Simulation summary

GaAs [F-43m], in tension along [110], other stresses relaxed | r²SCAN | length of the most stretched Ga–As bond at 0% tensile strain: 2.455 Å | length of the most stretched Ga–As bond at 1% tensile strain: 2.464 Å | length of the most stretched Ga–As bond at 2.5% tensile strain: 2.477 Å | length of the most stretched Ga–As bond at 5% tensile strain: 2.502 Å | length of the most stretched Ga–As bond at 7.5% tensile strain: 2.528 Å | length of the most stretched Ga–As bond at 10% tensile strain: 2.555 Å